According to LDA+U, ZnO (P63mc) has a calculated VBM–CBM gap of 2.01 eV. Experimentally, ZnO (phase not stated) has a band gap of 3.2 eV (probably optical gap).
According to DFT-HSE06, NbCsO3 (R3m) has a calculated VBM–CBM gap of 4.37 eV.
At the AM05 level, MgSiO3 post-perovskite (Cmcm) shows a calculated VBM–CBM gap of 5.13 eV. In experiments on MgSiO3 (enstatite, Pbca), the band gap is 8.8 eV (300 K, normal-incidence specular reflectance).
At the DFT-HSE06 level, ScCoMnGe2 (F222) shows a calculated VBM–CBM gap of 0.00 eV.
According to DFT-PBEsol, Zn4CdMg3Se8 (P3m1) has a calculated VBM–CBM gap of 1.02 eV.
At the DFT-HSE06 level, V2W3C5 (Amm2) shows a calculated VBM–CBM gap of 0.00 eV.
At the DFT-HSE06 level, GaZn2PdBa (Imm2) (external pressure of 2 GPa) shows a calculated VBM–CBM gap of 0.00 eV.
According to vdW-DF-cx, GaAlY6N2 (Fm-3m) has a calculated VBM–CBM gap of 0.00 eV.
At the DFT-r2SCAN level, Pt2P3N (P21) (-4.5% uniaxial strain along [010], other dimensions held) shows a calculated VBM–CBM gap of 0.42 eV.
At the PBEsol+SOC level, RuW (Pm-3m) (lattice parameters set to TiRu values) shows a calculated VBM–CBM gap of 0.00 eV. Measurements on unstrained RuW (phase not stated) find a band gap of 0 eV (a metal, no gap).
At the MS-B86bl level, Zn3Ag2 (R-3m) shows a calculated VBM–CBM gap of 0.00 eV.
According to PBE0, Mg6SeTe5 (R3) ((10-10) plane strained biaxially by +3%) has a calculated VBM–CBM gap of 3.45 eV.
According to r2SCAN0, AlSeCl7 (P1) (external pressure of 6 GPa) has a calculated VBM–CBM gap of 4.89 eV.
According to DFT-HSE06, LaLi2AgP2 (P-3m1) (lattice parameters set to NaLi2LaP2 values) has a calculated VBM–CBM gap of 0.91 eV.
At the DFT-PBEsol level, Ag3Si (Cmmm) shows a calculated VBM–CBM gap of 0.00 eV.
According to DFT-HSE06, Pb2Hf (P4/nmm) has a calculated VBM–CBM gap of 0.00 eV.